DFT results

Task: estimate the r²SCAN+SOC result for SrMnN2 (strontium manganese nitride) (Cmce, orthorhombic).
Answer: magnetic anisotropy constant 0.096 MJ/m³ and magnetic anisotropy energy 0.034 meV per magnetic atom

Q: What does r²SCAN+SOC give for intermetallic ZrTi3Fe4 (P4/mmm, tetragonal)?
A: The magnetic anisotropy constant is 0.15 MJ/m³, the magnetic anisotropy energy is 0.021 meV per magnetic atom, the magnetic anisotropy field is 1.5 T, the magnetic hardness parameter is 1.76 and the bound on the energy product is 12 kJ/m³.

Task: estimate the r²SCAN+SOC result for intermetallic CoRuRh6 (P4/mmm, tetragonal).
Answer: magnetic anisotropy constant 0.039 MJ/m³ and magnetic anisotropy energy 0.026 meV per magnetic atom

Task: estimate the r²SCAN+SOC result for Rh2Pt9Ag (P4/mmm).
Answer: magnetic anisotropy constant 0.57 MJ/m³ and magnetic anisotropy energy 0.32 meV per magnetic atom